First-principles data

amorphous indium gallium oxide with an atomic In:Ga ratio of 3:1, In atom (bonded to 6 O at 2.10 to 2.25 Å), non-defective cell, melt-quench realization 3 | LAK on r2SCAN geometries (remark: such values missed their lab check, which had only other elements; a learned potential made the glass) | ¹¹⁵In C_Q: 132 MHz
non-crystalline In–Ga–Zn oxide with [In]:[Ga]:[Zn] = 5:1:6, In atom (bonded to 6 O at 2.04 to 2.57 Å), non-defective cell, melt-quench realization 4 | LAK on r2SCAN geometries (remark: such values missed their lab check, which had only other elements; a learned potential made the glass) | ¹¹⁵In C_Q: -365 MHz
non-crystalline In–Ga–Zn oxide with [In]:[Ga]:[Zn] = 4:2:3, In atom (bonded to 4 O; to 5 O without the defect; 3.08 Å from the defect) at an O vacancy (charge +2; the missing O was bonded to 2 In and 2 Zn; nearest metals Zn at 2.3 Å, In at 2.5 Å, Zn at 2.6 Å, In at 3.1 Å and In at 3.3 Å) | LAK on r2SCAN geometries (remark: such values missed their lab check, which had only other elements; a learned potential made the glass) | ¹¹⁵In C_Q: 356 MHz
non-crystalline In–Ga–Zn oxide with [In]:[Ga]:[Zn] = 4:1:1, In atom (neighbours O at 2.05, 2.05, 2.23 and 2.32 Å; H at 1.86 Å; nearest metal In at 3.14 Å; 1.86 Å from the defect) at an O vacancy holding two H (charge +2; as one H on metal and a hydroxyl; the missing O was bonded to 4 In; nearest metals In at 2.1 Å, In at 2.2 Å, In at 2.3 Å, In at 2.7 Å and In at 3.6 Å) | DFT (r2SCAN) (remark: such values missed their lab check, which had only other elements; a learned potential made the glass; includes a lasting rearrangement of the glass) | ¹¹⁵In C_Q: -281 MHz | electric field gradient asymmetry parameter: 0.41
non-crystalline In–Ga–Zn oxide with [In]:[Ga]:[Zn] = 2:1:1, In atom (bonded to 5 O; 3.72 Å from the defect) at an O vacancy holding one H (charge +1; as H on metal; the missing O was bonded to 2 Ga and 1 Zn; nearest metals Ga at 1.8 Å, Zn at 1.9 Å, Ga at 2.6 Å, Ga at 2.7 Å and Ga at 3.7 Å) | HSE06 on r2SCAN geometries (remark: such values missed their lab check, which had only other elements; a learned potential made the glass) | ¹¹⁵In C_Q: 127 MHz
non-crystalline In–Ga–Zn oxide with [In]:[Ga]:[Zn] = 5:1:3, In atom (bonded to 5 O at 2.03 to 2.51 Å), non-defective cell, melt-quench realization 3 | LAK on r2SCAN geometries (remark: such values missed their lab check, which had only other elements; a learned potential made the glass) | ¹¹⁵In C_Q: -332 MHz
non-crystalline In2O3, In atom (bonded to 6 O at 2.05 to 2.25 Å), non-defective cell, melt-quench realization 4 | LAK on r2SCAN geometries (remark: such values missed their lab check, which had only other elements; a learned potential made the glass; the sign means little, as η is near 1) | ¹¹⁵In C_Q: 166 MHz
InGaZnO4 quenched into the amorphous state at 3 K ps⁻¹, In atom (bonded to 6 O; to 5 O without the defect; 2.69 Å from the defect) at interstitial H (charge +1; as a hydroxyl; nearest metals Zn at 2.4 Å, In at 2.7 Å, Zn at 2.9 Å, Ga at 3.0 Å and Zn at 3.0 Å) | LAK on r2SCAN geometries (remark: such values missed their lab check, which had only other elements; a learned potential made the glass; includes a lasting rearrangement of the glass) | ¹¹⁵In C_Q: 197 MHz